Calculated properties

Compound & Symmetry & Functional & Result \\
\hline
AuBi2I & R-3m & r2SCAN meta-GGA & formation energy -0.2 eV per atom \\
AgBiS$_{2}$ & Fd$\bar{3}$m & DFT (PBE) & calculated least direct gap 1.57 eV \\